With r2SCAN shifted to the HSE06 gap, we obtain for Ag2GeO3 (silver metagermanate) in Cmc21 a refractive index n along [100] at λ = 589 nm of 2.42, a refractive index at 589 nm for light polarized along b of 2.30 and a refractive index along the c axis at 589 nm of 2.26.
Calculations on CrCl3 in C2/m with r2SCAN+U+rVV10 shifted to the HSE06 gap yield a refractive index n for 589 nm light polarised normal to (001) of 1.99, a refractive index n along [100] at λ = 589 nm of 2.08 and a refractive index at 589 nm for light polarized along b of 2.08. In the lab, it shows a refractive index of 2 (at 589 nm, only one index listed).